| Crystal | Symmetry | Case | Functional | Remark | 300 K Seebeck coefficient when doped to 1e+18 carriers per cubic centimeter [uV/K] | 300 K Seebeck coefficient when doped to 1e+19 carriers per cubic centimeter [uV/K] |
|---|---|---|---|---|---|---|
| Hg2Te3Zn | Cc | conduction-band electrons | r2SCAN+SOC | The undoped crystal's own electrons and holes change the coefficient by 10 μV/K or more up to 10¹⁸ per cm³ at 600 K and up to 10¹⁹ at 900 K, and the second set's often at heavier doping and lower temperature too. Those values hang on the gap, and on giving electrons and holes the same relaxation time. r2SCAN usually makes a gap too narrow. HSE06 gives these bands a gap of 0.38 eV | -65 | -39 |